r²SCAN+rVV10 with PBEsol's Born charges and ε∞ predicts that TiO2 in the rutile structure with Al on 2 of the Ti sites and 1 O site left vacant in 8 formula units (lowest arrangement found, (100) film clamped to the lattice of RuO2, space group P1, the ideal rutile cell's axes, single domain at 0 K and fixed strain) (remark: this method missed its lab check; functionals give different space groups; the cell is polar, so this may be a frozen ferroelectric's response; undoped rutile TiO2 comes out much too soft) has an effective out-of-plane k value over ±1 MV/cm of 31.7, an induced polarization along the film normal at E = 1 MV/cm (stiffer bias polarity) of 2.67 μC/cm² and an energy stored per unit volume at a through-thickness field of 1 MV/cm of the stiffer polarity of 1.32 J/cm³.
LDA predicts that anatase TiO2 ((100) film at -0.5% biaxial strain, space group Imma, the ideal anatase cell's axes, single domain at 0 K and fixed strain) (remark: the same calculation in r2SCAN+rVV10 missed its lab check) has an effective out-of-plane k value over ±1 MV/cm of 56.1, a P_ind normal to the film (E = 1 MV/cm) of 4.88 μC/cm² and a stored energy density at an out-of-plane field of 1 MV/cm of 2.42 J/cm³.
r²SCAN+rVV10 with PBEsol's Born charges and ε∞ gives TiO2 in the rutile structure with Mg on 1 of the Ti sites and 1 O site left vacant in 8 formula units (lowest arrangement found, (110) film clamped to the lattice of MoO2, space group P1, the ideal rutile cell's axes a ≤ b, single domain at 0 K and fixed strain) (remark: this method missed its lab check; for one orientation of the dopants; the cell is polar, so this may be a frozen ferroelectric's response; undoped rutile TiO2 comes out much too soft) an effective out-of-plane k value over ±1 MV/cm of 38.4, an induced polarization along the film normal at E = 1 MV/cm (stiffer bias polarity) of 3.25 μC/cm² and an energy stored per unit volume at a through-thickness field of 1 MV/cm of the stiffer polarity of 1.61 J/cm³.
GGA-PBEsol predicts that rutile TiO2 with 1 Nd for Ti and 1 Ta for Ti in 8 formula units (lowest arrangement found, stress-free, space group P1, the ideal rutile cell's axes a ≤ b, single domain at 0 K and fixed strain) (remark: the same calculation in r2SCAN+rVV10 missed its lab check; functionals give different forms of the rutile cell; the cell is polar, so this may be a frozen ferroelectric's response; undoped rutile TiO2 comes out much too soft) has a c-axis large-signal dielectric constant κ for a ±1 MV/cm field swing of 49.2, a field-induced polarisation along c at 1 MV/cm, stiffer sense of 4.10 μC/cm², a stored energy density U for a 1 MV/cm field in the less polarizable sense of the c axis of 2.03 J/cm³, an induced polarization at 1 MV/cm in the softer direction along the c axis of 4.43 μC/cm² and an electrostatic energy density stored under a field of 1 MV/cm applied in the softer sense of the c axis of 2.25 J/cm³.
r²SCAN+rVV10 with PBEsol's Born charges and ε∞ gives anatase TiO2 with 2 In for Ti and 1 O vacancy in 8 formula units (lowest arrangement found, stress-free, space group P1, the ideal anatase cell's axes a ≤ b, single domain at 0 K and fixed strain) (remark: this method missed its lab check; the anatase cell is probably only metastable; the anatase cell is partly reconstructed) an effective dielectric constant along the b axis over a ±1 MV/cm field range of 31.0, an induced polarization along b at 1 MV/cm (stiffer sense) of 2.60 μC/cm², a stored energy density ∫E dP from 0 to 1 MV/cm along b, on the stiffer side of the P–E curve of 1.28 J/cm³, a ΔPb from 0 to 1 MV/cm (E ∥ b, softer sense) of 2.72 μC/cm² and an ESD at 1 MV/cm along b (softer bias polarity) of 1.37 J/cm³.
r²SCAN+rVV10 with PBEsol's Born charges and ε∞ gives rutile TiO2 with 1 Sr for Ti and 2 F for O in 16 formula units (lowest arrangement found, stress-free, space group P1, the ideal rutile cell's axes a ≤ b, single domain at 0 K and fixed strain) (remark: this method missed its lab check; the rutile cell can't hold a distortion that may lower it; undoped rutile TiO2 comes out much too soft) a c-axis large-signal dielectric constant κ for a ±1 MV/cm field swing of 232, a field-induced polarisation along c at 1 MV/cm, stiffer sense of 17.86 μC/cm², a stored energy density U for a 1 MV/cm field in the less polarizable sense of the c axis of 8.03 J/cm³, an induced polarization at 1 MV/cm in the softer direction along the c axis of 22.96 μC/cm² and an electrostatic energy density stored under a field of 1 MV/cm applied in the softer sense of the c axis of 12.58 J/cm³.
GGA-PBEsol predicts that a periodic stack of TiO2 and ZrO2 (001) layers sharing one rutile lattice (1 and 3 cation planes in turn, stress-free, space group Cmmm, the ideal rutile cell's axes a ≤ b, single domain at 0 K and fixed strain) (remark: the same calculation in r2SCAN+rVV10 missed its lab check; undoped rutile TiO2 comes out much too soft) has a dielectric constant κ normal to the layers, averaged over the field range ±1 MV/cm of 87.3, a field-induced out-of-plane polarization at 1 MV/cm of 7.65 μC/cm² and an out-of-plane ESD at 1 MV/cm of 3.73 J/cm³.
GGA-PBEsol predicts that rutile TiO2 with 1 Si for Ti in 8 formula units ((001) film at +2% biaxial strain, space group C2, the ideal rutile cell's axes a ≤ b, single domain at 0 K and fixed strain) (remark: the same calculation in r2SCAN+rVV10 missed its lab check; functionals disagree on how polar it is; the cell is polar, so this may be a frozen ferroelectric's response; undoped rutile TiO2 comes out much too soft) has an effective out-of-plane k value over ±1 MV/cm of 116, a P_ind normal to the film (E = 1 MV/cm) of 10.20 μC/cm² and a stored energy density at an out-of-plane field of 1 MV/cm of 5.05 J/cm³.
r²SCAN+rVV10 with PBEsol's Born charges and ε∞ gives rutile TiO2 ((101) film strained 50% of the way to the lattice of RhO2, space group P21/c, the ideal rutile cell's axes, single domain at 0 K and fixed strain) (remark: this method missed its lab check; undoped rutile TiO2 comes out much too soft) an effective out-of-plane k value over ±1 MV/cm of 258, a P_ind normal to the film (E = 1 MV/cm) of 22.77 μC/cm² and a stored energy density at an out-of-plane field of 1 MV/cm of 9.98 J/cm³.
r²SCAN+rVV10 with PBEsol's Born charges and ε∞ gives perovskite CaTiO3 with 6 Sn for Ti in 8 formula units (one quasi-random cell, stress-free, space group P21, pseudocubic axes a ≤ b ≤ c, single domain at 0 K and fixed strain) (remark: not checked against measurements; r2SCAN+rVV10 overestimates undoped CaTiO3's permittivity) a ΔD/(ε0 ΔE) along a between E = ±1 MV/cm of 26.8, an a-axis polarisation induced by a field of 1 MV/cm in the less polarisable sense of 2.14 μC/cm², an energy-storage density W at E = 1 MV/cm (E ∥ a, stiffer sense) of 1.05 J/cm³, an induced dipole moment per unit volume along a at 1 MV/cm (softer bias polarity) of 2.43 μC/cm² and an energy storage density (ESD) at 1 MV/cm in the softer of the ±a directions of 1.25 J/cm³.
GGA-PBEsol gives rutile TiO2 with 1 Hf for Ti in 8 formula units ((001) film at -2% biaxial strain, space group C2/m, the ideal rutile cell's axes a ≤ b, single domain at 0 K and fixed strain) (remark: the same calculation in r2SCAN+rVV10 missed its lab check; undoped rutile TiO2 comes out much too soft) an effective out-of-plane k value over ±1 MV/cm of 262, a P_ind normal to the film (E = 1 MV/cm) of 23.13 μC/cm² and a stored energy density at an out-of-plane field of 1 MV/cm of 9.55 J/cm³.
r²SCAN+rVV10 with PBEsol's Born charges and ε∞ gives perovskite NdAlO3 (stress-free, space group R-3c, pseudocubic axes a ≤ b ≤ c, single domain at 0 K and fixed strain) (remark: not checked against measurements; functionals give different space groups) a c-axis large-signal dielectric constant κ for a ±1 MV/cm field swing of 23.0, an induced polarization along c at 1 MV/cm of 1.95 μC/cm² and an energy storage density at 1 MV/cm along c of 0.98 J/cm³.